Calculated properties

PBEsol run on (0 1 0)-oriented AuCuSn₃ surface in P1̄, d_slab = 13.8 Å finished: surface energy γ = 0.47 J/m2
optPBE-vdW run on ordered Hf₀.₅Ti₀.₅CuGe₂ in P4mm, neutral Hf vacancy, supercell size: 32 atoms, reference: pure elements (remark: doubtful: it includes the strain energy of another functional's geometry) finished: formation enthalpy = 2.94 eV
r²SCAN run on tungstic oxide in R3̄c (remark: doubtful) finished: electron effective mass = 0.29 mₑ; vs measured: WO3 (P21/c): electron mass = 0.9 m_e (298 K, approximate value)
r²SCAN run on BaPtGa3 in I4mm, (100) surface, 8.9 Å film finished: work function φ = 3.52 eV
r²SCAN run on (1 0 1)-oriented MoCuAl₄ surface in P4/mmm, d_slab = 6.7 Å finished: average distance from each atom to its closest neighbor = 2.425 angstrom
LDA run on Sn₄GeSi₉ in Cm, neutral Sn vacancy (site 1 of 4), 42-site supercell finished: density of states N(E) averaged over approximately EF ± 0.4 eV = 0.170 states/eV per atom
r²SCAN run on Ca₂Ni₃AgSb₄ in P4̄m2, Au incorporated on the Ag sublattice, substitution level 1/4 finished: lattice parameter along the a axis = 4.464 angstrom, lattice constant c = 10.46 angstrom, mean dopant–neighbour distance over the 4 closest atoms = 2.696 angstrom, per-atom volume change ΔV/V0 = -0.054 %
BEEF-vdW run on (1 0 0)-oriented Au₈Ga₃Sn₂ surface in C2/m, d_slab = 6.7 Å finished: work function φ = 4.66 eV
LDA run on (112̄0)-oriented MgHfAs₂ surface in R3̄m, d_slab = 5.7 Å (remark: doubtful: it includes the strain energy of another functional's geometry) finished: surface energy γ = 1.47 J/m2
r²SCAN run on (1 1 0)-oriented Ti₄Co₅Ag surface in P4/mmm, d_slab = 4.2 Å finished: average distance from each atom to its closest neighbor = 2.313 angstrom, slab thickness between the outermost nuclei = 2.552 angstrom, separation of the closest pair of atoms = 2.198 angstrom
HSE06 run on (112̄0)-oriented RaWF₆ surface in R3̄m, d_slab = 3.8 Å (remark: doubtful) finished: calculated E_gap = 1.31 eV
MGGAC run on Ta2CN in P-3m1, F substituting for N, 1 in 8 finished: density of states N(E) averaged over approximately EF ± 0.4 eV = 0.404 states/eV per atom
HSE06 run on MgCu₂SiSSe₃ in Cm, Cl incorporated on the S sublattice, substitution level 1/4 (remark: doubtful: it includes the strain energy of another functional's geometry) finished: energy of substitution = 1.19 eV
HSE06 run on CoNiCu in P4/nmm finished: calculated E_gap = 0.00 eV
WC run on ordered GaP₀.₂As₀.₈ in I4̄m2 finished: hole effective mass (harmonic mean over directions) = 0.093 mₑ
r²SCAN run on (1 0 0)-oriented Cr₃Al₄ surface in I4/mmm, d_slab = 4.5 Å (remark: doubtful: it includes the strain energy of another functional's geometry) finished: surface energy γ = 1.70 J/m2